V2P (Amm2), (031) surface
functional: r2SCAN
surface energy: 2.25 J m⁻²

ordered Mg0.75Zn0.25S (P-43m, #215), (110) slab
functional: r2SCAN
surface energy: 0.64 J m⁻²

HfPtCu (Cmcm), (130) surface
functional: r2SCAN
surface energy: 1.83 J m⁻²

AsClTe (P3c1, #158), (10-13) slab
functional: r²SCAN+rVV10
remark: perhaps lowered by a distortion
surface energy: 0.32 J m⁻²